According to DFT (PBEsol), the (11-20) facet of niobium copper selenide (NbCuSe2) (space group #186) (8.8 Å thick) has an E_vac − EF of 4.37 eV.
At the DFT (r2SCAN) level, the (010) surface of Nb3MoRu2 (space group Cmmm) (13.4 Å film) shows an E_vac − EF of 4.47 eV.
According to DFT (PBEsol), a (110) film of NbRhAl2 (about 8 Å thick (on the ordered crystal's own axes)) has an E_vac − EF of 4.42 eV.
According to DFT (r2SCAN), a (100) thin film of Co-Pt-Ni-Al compound Co2PtNi3Al6 (~12 Å thick ({102} of the parent tetragonal lattice)) (remark: doubtful) has an E_vac − EF of 4.76 eV.
According to DFT (r2SCAN), the (001) facet of strontium iridium gallium germanide (SrIr4Ga2Ge4) (space group #121) (8.9 Å thick) has an E_vac − EF of 4.73 eV.
According to DFT (r2SCAN), the (110) facet of Sr-Ca-Al compound SrCa2Al (space group #123) (10.7 Å thick) has an E_vac − EF of 2.74 eV.
At the DFT-LDA level, a sheet of Sc2PTe2 (space group R-3m) (2 layers) (remark: doubtful) shows an E_vac − EF of 5.68 eV.
At the DFT (PBEsol) level, the (100) facet of Pt-Cu compound Pt2Cu (space group #63) (5.6 Å thick) shows an E_vac − EF of 5.40 eV.
According to DFT (r2SCAN), the (101) facet of barium rhodium boride (BaRhB) (space group #129) (10.8 Å thick) has an E_vac − EF of 3.10 eV.
According to TASK, a (110) thin film of Sr-Zr-Pt compound SrZrPt2 (around 10 Å in thickness, indices relative to the ordered structure's axes) has an E_vac − EF of 2.30 eV.
According to r2SCAN+rVV10, a two-dimensional (2D) nanosheet of vanadium tin selenide (VSn2Se6) (space group #148) (layer count 2) (remark: doubtful) has an E_vac − EF of 5.89 eV.
According to DFT (r2SCAN), the (10-11) facet of zirconium oxide (Zr3O2) (space group #167) (13.8 Å thick) has an E_vac − EF of 2.92 eV.